First-principles data

| crystal | space group | system | method | remark | result |
|---|---|---|---|---|---|
| an isolated pair of neutral Ge and Cd atoms | - | lowest electronic state found | scalar-relativistic r²SCAN | - | gap from the lowest to the next electron configuration found with the atoms 0.3 Å apart 0.26 eV; gap from the lowest to the next electron configuration found with the atoms 0.4 Å apart 0.12 eV; gap from the lowest to the next electron configuration found with the atoms 0.9 Å apart 0.83 eV; gap from the lowest to the next electron configuration found with the atoms 1 Å apart 0.61 eV; gap from the lowest to the next electron configuration found with the atoms 1.1 Å apart 0.12 eV; gap from the lowest to the next electron configuration found with the atoms 1.2 Å apart 0.57 eV |
| the aqueous cleavage of the B-F bond of [B(OH)2F-F]⁻ by OH⁻ | - | 3 further explicit waters, etchant at 1 mol/L, dissociative path | ωB97M-V/C-PCM//B3LYP-D4 | this method missed its lab check; the change with temperature is unreliable; continuum solvation is poor at so high a charge | log₁₀(k_TST/s⁻¹) per bond (80 °C, [etchant] = 1 M) 0.4 |
| a-InGaZnO₄ | - | O atom (neighbours Zn at 2.04 Å (which has 4 O), In at 2.08 Å (5 O), Zn at 2.09 Å (4 O), In at 2.11 Å (5 O); 2.75 Å from the defect) at an O vacancy (charge 0; the missing O was bonded to 2 In and 1 Zn; nearest metals Zn at 1.7 Å, In at 1.8 Å, In at 2.2 Å, Zn at 2.7 Å and Zn at 3.1 Å) | DFT-r2SCAN | such values missed their lab check; a learned potential made the glass | nuclear quadrupole coupling constant C_Q of ¹⁷O -2.25 MHz; asymmetry parameter of the nuclear quadrupole interaction 0.48 |
| aluminum antimonide (AlSb) | F-43m, cubic | APB on (110), offset in-plane from the ideal structure, fixed normal stress giving 3% elongation along the normal, incl. work against it | DFT-r2SCAN | - | excess volume per unit fault area, ΔV/A 0.075 Å |
| gas-phase dissociative ionization e⁻ + ZnMe(tBu) → Zn(tBu) + CH3⁺ + 2 e⁻ | - | - | PBE0-D3(BJ)//ωB97X-D3(BJ) | not checked against measurements | 0 K thermochemical limit for the reaction 12.83 eV |
| hexagonal CdSe | - | gadolinium incorporated on the cadmium sublattice | r²SCAN+rVV10 with HSE06 band edges + a hydrogenic model with r²SCAN's band mass | spin-orbit coupling matters here, and is left out; this method missed its lab check; 4f levels left out | (+1/0) donor level above the valence band 1.57 eV; (+1/0) donor level below the conduction band 0.02 eV |
| clean bixbyite Sc₂O₃(111) | - | reaction Sc(HCOO)* + HCOOH(g) → Sc(HCOO)2* + H* (on O) at a top Sc atom (originally bonded to 5 O), 1.67 nm² supercell | r²SCAN+rVV10 | not checked against measurements; a state may be metastable | ΔE of ligand uptake -1.45 eV |
| free pair of neutral strontium and lanthanum atoms | - | lowest potential curve found, separated-atom asymptote set to zero | scalar-relativistic Hartree-Fock | not checked against measurements | interatomic potential at 0.8 Å 631.0 eV; interatomic potential at 0.9 Å 410.7 eV; interatomic potential at 1 Å 279.1 eV; interatomic potential at 1.1 Å 194.4 eV; interatomic potential at 1.2 Å 137.2 eV; interatomic potential at 1.3 Å 96.57 eV |